aqueous [WO2(C3H3O4)(OH)(H2O)] complex, octahedral, singlet, ligand bound by 2 carboxyl O, protonated at carboxyl O; ligand, in any protonation state: malonate | B3LYP-D4/C-PCM with 12 explicit outer waters | mean bond length from W to the ligand's carboxyl O 2.149 Å | mean bond length from W to oxo 1.740 Å | mean bond length from W to hydroxide 1.893 Å | mean bond length from W to water 2.221 Å | number of hydrogen bonds donated to the outer waters 4 | number of hydrogen bonds accepted from the outer waters 4
aqueous [WO2(C2HO4)(C2H2O4)(OH)(H2O)] complex, octahedral, singlet, ligand bound by 2 carboxyl O, protonated at carboxyl O ×3; ligand, in any protonation state: oxalate | B3LYP-D4/C-PCM with 12 explicit outer waters (remark: a species may have a lower form) | mean bond length from W to the ligand's carboxyl O 2.215 Å | mean bond length from W to oxo 1.740 Å | mean bond length from W to hydroxide 1.901 Å | mean bond length from W to water 2.201 Å | number of hydrogen bonds donated to the outer waters 4 | number of hydrogen bonds accepted from the outer waters 4
aqueous [WO2(C2H3O2)(OH)3]²⁻, octahedral, singlet, ligand bound by 1 carboxyl O; ligand, in any protonation state: acetate | B3LYP-D4/C-PCM with 12 explicit outer waters | mean bond length from W to the ligand's carboxyl O 2.323 Å | mean bond length from W to oxo 1.759 Å | mean bond length from W to hydroxide 2.009 Å | number of hydrogen bonds donated to the outer waters 1 | number of hydrogen bonds accepted from the outer waters 9